Computed values

Formula	Case	Method	Closest H(ads)–Mo(surf) contact [Å]
H adatom on Mo(321) precovered with 10.8 H atoms per nm²	surface cell area 1.67 nm²	rev-vdW-DF2	1.88